Crystal, Method, Adsorbate N–H bond length [angstrom], Adsorbate Mo–O bond length [angstrom]
MoO(NH)Cl/β-Mo2N(001) (mixed Mo/N termination), rev-vdW-DF2, 1.03, 1.82